- a-SiO2 slab with 4.1 surface OH per nm², reaction O-H* + Mo(PhEt)2 → O-Mo(PhEt)(PhEt·H)* (Mo(PhEt)2 = bis(ethylbenzene)molybdenum) at a full inhibitor layer of bis(dimethylamino)dimethylsilane (bound by SiMe2(NMe2)2 + H* → SiC4H12N* + C2H7N; 2.1 per nm²), surface cell area 1.45 nm²: r2SCAN+rVV10 (remark: one patch of a glass that a learned potential made; the slab has a lower form) d_TS(H–C), reacting atoms 1.43 Å, d_TS(Mo–O), reacting atoms 2.34 Å, d_TS(O–H), reacting atoms 1.19 Å, d_TS(Mo–C), reacting atoms 3.03 Å
- a-HfO2 slab with 6.7 surface OH per nm², reaction O-H* + Hf(MeCp)2Me2 → O-Hf(MeCp)Me2* + MeCpH (Hf(MeCp)2Me2 = dimethylbis(methylcyclopentadienyl)hafnium) at a full inhibitor layer of bis(dimethylamino)dimethylsilane (bound by SiMe2(NMe2)2 + H* → SiC4H12N* + C2H7N; 1.7 per nm²), less one molecule per cell,, surface cell area 1.19 nm²: r2SCAN+rVV10 (remark: an unconfirmed saddle; one patch of a glass that a learned potential made) d_TS(H–C), reacting atoms 1.38 Å, d_TS(Hf–O), reacting atoms 2.02 Å, d_TS(O–H), reacting atoms 1.27 Å, d(Hf–C)_TS, shortest of 5 reacting pairs 2.86 Å, r_TS(Hf–C), longest of 5 reacting contacts 3.82 Å
- a-Al2O3 slab with 7.2 surface OH per nm², reaction O-H* + Mo(PhEt)2 → O-Mo(PhEt)(PhEt·H)* (Mo(PhEt)2 = bis(ethylbenzene)molybdenum) at a full inhibitor layer of (dimethylamino)trimethylsilane (bound by SiMe3(NMe2) + H* → SiC3H9* + C2H7N; 2.7 per nm²), less one molecule per cell,, surface cell area 1.11 nm²: r2SCAN+rVV10 (remark: one patch of a glass that a learned potential made; the slab has a lower form) d_TS(H–C), reacting atoms 1.33 Å, d_TS(Mo–O), reacting atoms 2.09 Å, d_TS(O–H), reacting atoms 1.28 Å, d_TS(Mo–C), reacting atoms 3.06 Å
- a-Ta2O5 slab with 4.7 surface OH per nm², reaction O-H* + Ru(tmm)(CO)3 → O-Ru(CO)3(tmm·H)* (Ru(tmm)(CO)3 = tricarbonyl(trimethylenemethane)ruthenium) at a full inhibitor layer of (dimethylamino)trimethylsilane (bound by SiMe3(NMe2) + H* → SiC3H9* + C2H7N; 3.9 per nm²), less one molecule per cell,, surface cell area 1.27 nm²: r2SCAN+rVV10 (remark: one patch of a glass that a learned potential made; the slab has a lower form) d_TS(H–C), reacting atoms 1.22 Å, d_TS(Ru–O), reacting atoms 3.01 Å, d_TS(O–H), reacting atoms 1.61 Å, d_TS(Ru–C), reacting atoms 2.46 Å
- a-Si3N4 surface bearing 4.3 NH2 groups and 4.3 NH groups per nm², reaction N-H* + Ru(EtCp)(dmpd) → N-Ru(dmpd)* + EtCpH (Ru(EtCp)(dmpd) = (2,4-dimethylpentadienyl)(ethylcyclopentadienyl)ruthenium) at a full inhibitor layer of butanal (bound by butanal → C4H8O*; 0.9 per nm²), surface cell area 1.16 nm²: r2SCAN+rVV10 (remark: one patch of a glass that a learned potential made; the slab has a lower form) d_TS(H–C), reacting atoms 1.26 Å, d_TS(Ru–N), reacting atoms 2.18 Å, d_TS(N–H), reacting atoms 1.45 Å, d(Ru–C)_TS, shortest of 5 reacting pairs 2.16 Å, r_TS(Ru–C), longest of 5 reacting contacts 3.19 Å
- Cu2O(100) with 5.6 bridging OH per nm² (a model of copper's native oxide), reaction O-H* + Ru(tmm)(CO)3 → O-Ru(CO)3(tmm·H)* (Ru(tmm)(CO)3 = tricarbonyl(trimethylenemethane)ruthenium) at a full inhibitor layer of 3-hexyne (bound by hexyne + H* → C6H11*; 2.8 per nm²), less one molecule per cell,, 1.43 nm² cell: r2SCAN+rVV10 d_TS(H–C), reacting atoms 1.45 Å, d_TS(Ru–O), reacting atoms 2.23 Å, d_TS(O–H), reacting atoms 1.17 Å, d_TS(Ru–C), reacting atoms 3.23 Å
- a-TiO2 slab with 4.1 surface OH per nm², reaction O-H* + Ru(EtCp)2 → O-Ru(EtCp)* + EtCpH (Ru(EtCp)2 = bis(ethylcyclopentadienyl)ruthenium) at a full inhibitor layer of aniline (bound by aniline + OH* → C6H6N* + H2O; 2.7 per nm²), surface cell area 1.46 nm²: r2SCAN+rVV10 (remark: one patch of a glass that a learned potential made) d_TS(H–C), reacting atoms 1.40 Å, d_TS(Ru–O), reacting atoms 2.11 Å, d_TS(O–H), reacting atoms 1.26 Å, d(Ru–C)_TS, shortest of 5 reacting pairs 2.18 Å, r_TS(Ru–C), longest of 5 reacting contacts 3.12 Å
- W native oxide, modeled as a-WO3 with 4.1 OH/nm², reaction O-H* + Ru(tmm)(CO)3 → O-Ru(CO)3(tmm·H)* (Ru(tmm)(CO)3 = tricarbonyl(trimethylenemethane)ruthenium) at a full inhibitor layer of acetic acid (bound by AcOH + OH* → C2H3O2* + H2O; 3.4 per nm²), surface cell area 1.46 nm²: r2SCAN+rVV10 (remark: an unconfirmed saddle; one patch of a glass that a learned potential made) d_TS(H–C), reacting atoms 1.39 Å, d_TS(Ru–O), reacting atoms 3.37 Å, d_TS(O–H), reacting atoms 1.31 Å, d_TS(Ru–C), reacting atoms 2.36 Å